Formula & Space group & Method & Remark & Result \\
\hline
Ca1 Cu3 O12 V4 & R$\bar{3}$, rhombohedral & r2SCAN+U & - & shortest V–O distance 1.87 Å; shortest Cu–O distance 1.95 Å; shortest Ca–O distance 2.55 Å \\
MnSc3Se6 & R3 & r2SCAN meta-GGA & - & bulk modulus K 67 GPa \\
Ga1 Hf2 Rh3 & P$\bar{3}$m1, trigonal & r2SCAN meta-GGA & - & Hf 5d PDOS per atom integrated over occupied states 2.8; occupied Hf 5d band center relative to the Fermi level -3.61 eV; Rh 4d PDOS per atom integrated over occupied states 8.3; occupied Rh 4d band center relative to the Fermi level -3.38 eV; Ga 4s PDOS per atom integrated over occupied states 1.1; occupied Ga 4s band center relative to the Fermi level -7.66 eV \\
Rh3 Te8 & R$\bar{3}$, rhombohedral & r2SCAN+rVV10 & metallic, and in good metals electrons carry most of the heat & r²SCAN Wiedemann-Franz electronic thermal conductivity κ$_{el}$ at 300 K 12 W/m-K; bulk/shear modulus ratio 1.44; longitudinal elastic wave velocity (v$_l$) 4.11 km/s; transverse sound velocity 2.47 km/s; Debye velocity 2.73 km/s; θ$_D$ 280 K; minimum lattice contribution to the thermal conductivity 0.60 W/m-K \\
Ag1 Ba2 Bi1 & Fm$\bar{3}$m, cubic & r2SCAN+rVV10 & - & Ba 5p PDOS per atom integrated over occupied states 6.0; centroid of the occupied Ba 5p PDOS (E$_{VBM}$ = 0) -14.22 eV; Ag 4d PDOS per atom integrated over occupied states 9.9; centroid of the occupied Ag 4d PDOS (E$_{VBM}$ = 0) -4.53 eV; Bi 6s PDOS per atom integrated over occupied states 1.8; centroid of the occupied Bi 6s PDOS (E$_{VBM}$ = 0) -10.20 eV \\
yttrium dititanate & C2/m, monoclinic & r2SCAN meta-GGA & - & elastic tensor component C$_{44}$ 45.9 GPa; elastic tensor component C$_{55}$ 53.2 GPa; elastic tensor component C$_{66}$ 42.0 GPa; elastic tensor component C$_{15}$ -0.2 GPa; elastic tensor component C$_{25}$ 30.2 GPa; elastic tensor component C$_{35}$ 1.5 GPa \\
Ca2 Cu3 Ge4 Pt1 & P$\bar{4}$m2, tetragonal & r2SCAN meta-GGA & - & E$_{form}$ -0.48 eV per atom \\
Ga1 Te1 Zr1 & P4/nmm, tetragonal & HSE06 hybrid DFT & - & calculated band-gap energy (incl. SOC) 0.00 eV \\
Se1 Si1 Te1 & C2/m, monoclinic & r2SCAN+rVV10 & - & volume 29.5 Å3/atom \\
Au1 Ga2 Mg6 & Immm, orthorhombic & r2SCAN meta-GGA & - & λ at the reflectance dip 540 nm; reflectance R(λ$_{dip}$) 43 % \\
Ca1 Rh1 Ru1 Si2 & I$\bar{4}$m2, tetragonal & r2SCAN meta-GGA & - & interband imaginary permittivity ε″ at 0.5 eV 26; interband imaginary permittivity ε″ at 0.75 eV 19; interband imaginary permittivity ε″ at 1 eV 16; interband imaginary permittivity ε″ at 1.25 eV 18; interband imaginary permittivity ε″ at 1.5 eV 18; interband imaginary permittivity ε″ at 2 eV 18 \\
ordered Ag$_2$Te$_{0.5}$S$_{0.5}$ & C2/c, monoclinic & r2SCAN meta-GGA & - & CIELAB lightness L* 64; a* coordinate in CIELAB color space 1; b* (CIELAB color) 3; C* 4 \\